| Compound | Space group | Case | Functional | Remark | Surface formation energy [J/m²] | observed |
|---|---|---|---|---|---|---|
| monazite-type PbCrO<sub>4</sub> | - | (001) slab, 10.4 Å slab | AM05 | doubtful: it includes the strain energy of another functional's geometry | 0.18 | - |
| Sn<sub>3</sub>CGe<sub>2</sub> | P3m1 | (11-20) slab, 8.1 Å slab | PET-OMat-S (machine-learned potential) | - | 0.45 | - |
| Ba<sub>4</sub>In<sub>2</sub>S<sub>5</sub>Te<sub>2</sub> | P4/mbm | (100) slab, 8.5 Å slab | PET-OMat-S (machine-learned potential) | - | 0.34 | - |
| PtSeTe | P3m1 | (11-20) slab, 3.9 Å slab | PET-OMat-S (machine-learned potential) | - | 0.47 | - |
| Hf<sub>2</sub>RuNi | P4/mmm | (110) slab, 6.8 Å slab | PET-OMat-S (machine-learned potential) | - | 1.72 | - |
| W3Ge2Si4 | Fmm2 | (010) surface, 6.9 Å film | rev-vdW-DF2 | doubtful: it includes the strain energy of another functional's geometry | 2.13 | - |
| Ca<sub>2</sub>CuO<sub>2</sub>Cl<sub>2</sub> | I4/mmm | (100) slab, 5.7 Å slab | r2SCAN meta-GGA | doubtful: it includes the strain energy of another functional's geometry | 0.99 | - |
| Ta<sub>2</sub>O<sub>5</sub> | Pmmn | (010) slab, 13.1 Å slab | revPBE | - | 0.56 | - |
| ordered Cd<sub>0.25</sub>Hg<sub>0.5</sub>Zn<sub>0.25</sub>S | Cm | (010) slab, 10.3 Å slab | MACE-MPA-0 (machine-learned potential) | - | 0.23 | - |
| NiAl<sub>6</sub> | R-3m | (11-20) slab, 4.2 Å slab | EAM (force field) | - | 1.20 | - |
| gamma-CuBr | F-43m | (110) surface, 8.1 Å film | revPBE | doubtful: it includes the strain energy of another functional's geometry | -0.08 | - |
| NbPt<sub>2</sub> | Immm | (001) slab, 16.9 Å slab | MACE-MPA-0 (machine-learned potential) | - | 2.01 | - |
| Li<sub>2</sub>Mg | Cmcm | (100) slab, 12.2 Å slab | PET-MAD-S 1.6 (machine-learned potential) | - | 0.59 | - |
| HfZrO4 | Pmmn | (010) surface, 7.2 Å film | MACE-MPA-0 (machine-learned potential) | - | 0.88 | - |
| NiAs-type MnSb | - | (10-10) slab, 7.1 Å slab | DFT (PBEsol) | doubtful: it includes the strain energy of another functional's geometry | 1.06 | - |
| L12 Pd<sub>3</sub>Fe | Pm-3m | (111) slab, 8.8 Å slab | CHGNet 0.3.0 (machine-learned potential) | - | 0.85 | - |
| Re2C | P63/mmc | (10-10) surface, 5.0 Å film | PET-MAD-S 1.6 (machine-learned potential) | - | 3.25 | - |
| TiO<sub>2</sub>-II | - | (010) slab, 8.2 Å slab | DFT (PBE) | doubtful: it includes the strain energy of another functional's geometry | 0.79 | TiO2 (rutile, P42/mnm): mean surface energy = 2.2 J/m² (calorimetry) |
| TiVC2 | R-3m | (10-10) surface, 4.3 Å film | DFT-LDA | doubtful: it includes the strain energy of another functional's geometry | 4.51 | - |
| PdNi | R-3m | (10-10) surface, 6.1 Å film | DFT-LDA | doubtful: it includes the strain energy of another functional's geometry | 2.42 | - |
| IrRhAl2 | P4/mmm | (110) surface, 8.4 Å film | DFT-LDA | doubtful: it includes the strain energy of another functional's geometry | 2.26 | - |
| YScPb | I4/mmm | (100) surface, 4.5 Å film | r2SCAN meta-GGA | - | 1.17 | - |
| AgBiS2 | R-3m | (11-20) surface, 6.0 Å film | MACE-MPA-0+D3(BJ) (machine-learned potential) | - | 0.80 | - |
| chalcopyrite CuInSe<sub>2</sub> | I-42d | (110) slab, 4.2 Å slab | PET-OMat-S+D3(BJ) (machine-learned potential) | - | 0.50 | - |
| KMgBi | P4/nmm | (100) surface, 12.2 Å film | r2SCAN+rVV10 | doubtful: it includes the strain energy of another functional's geometry | 0.52 | - |
| HfWO<sub>4</sub> | Cmmm | (010) slab, 10.5 Å slab | r2SCAN meta-GGA | doubtful: it includes the strain energy of another functional's geometry | 1.02 | - |
| SiO<sub>2</sub> | I-4 | (110) slab, 18.8 Å slab | DFT-LDA | doubtful: it includes the strain energy of another functional's geometry | 1.80 | SiO2 (amorphous): mean surface energy = 0.259 J/m² (296 K, surface enthalpy, dried precipitated silica gel, heat of solution calorimetry) |
| LaAlH<sub>6</sub> | R-3m | (11-20) slab, 6.4 Å slab | DFT (PBEsol) | - | 0.54 | - |
| Ni<sub>3</sub>Sn<sub>4</sub> | C2/m | (110) slab, 7.8 Å slab | SevenNet-l3i5 (machine-learned potential) | - | 0.84 | - |
| Mg3Zn2O5 | C2/m | (100) surface, 17.5 Å film | SevenNet-l3i5 (machine-learned potential) | - | 2.22 | - |
| TiN | - | (110) slab, 8.9 Å slab | vdW-DF | doubtful: it includes the strain energy of another functional's geometry | 2.66 | - |
| InBi | P4/nmm | (100) surface, 9.8 Å film | DFT-LDA | - | 0.58 | - |